Calculated properties

Crystal & Space group & Functional & m$_{e}$* (DOS) [m₀] & N$_{c}$ at room temperature [per cm³] & Energy distance from the lowest conduction band to the next [eV] & Effective mass of a hole (m*$_{h}$) [m₀] & Hole density-of-states effective mass [m₀] & Effective density of states at the valence band edge at room temperature [per cm³] \\
\hline
ZnCl$_{2}$ & No. 14 & r²SCAN+rVV10 & 0.42 & 6.9e+18 & 0.89 & 3.1 & 4.6 & 2.5e+20 \\